DFT results

compound  symmetry  case  method  DOS within ~0.4 eV of EF [states/eV per atom]
cubic SnNiNb  F-43m  neutral Nb(i), 24 atoms per supercell  HSE06  0.611
A15 IrTi3  -  -  mBEEF  1.281